Computed values

Ca₄Ir₂PdPtN₄ [Fmmm, No. 69] | mBEEF (remark: doubtful: it includes the strain energy of another functional's geometry) | mixing energy relative to Ca₂IrPtN₂ and Ca₂IrPdN₂ in the Pmmm structure -2.495 meV atom⁻¹